Crystal	Symmetry	Theory	Result
CeReC2	Pnma	r2SCAN	theoretical energy band gap 0.00 eV
Cs4CrSiP4	P2/m	r²SCAN+rVV10	theoretical min. direct gap 0.43 eV